Calculated properties

Cl₆FeMg [R-3, no. 148], spins antiparallel between neighbouring (10-10) planes by PBEsol → volume 20 Å³ per atom
Au₂MgY [P6₃/mmc, no. 194] by PBEsol → volume 21 Å³ per atom
Cd2BiSbO6 [R-3] by PBEsol → volume 14 Å³ per atom
Ga₄S₄SeTe [Cm, no. 8] by r2SCAN+D3(BJ) → volume 23 Å³ per atom